Calculations on the (110) facet of Hf5Rh4Zn (P4/mmm) (thickness t = 9.3 Å) with hybrid DFT (HSE06) yield a work function of 4.06 eV.
With hybrid DFT (HSE06), we obtain for Rh3In2S2 (R-3m) a mean atomic volume of 17.6 Å³/atom.